Simulation summary

GGA-PBE predicts that Ti6CoIr (Pm-3) has a theoretical bandgap energy of 0.00 eV.
r²SCANh predicts that tetragonal AgBi₂O₂Br₃ (I4/mmm) has a theoretical bandgap energy of 0.47 eV.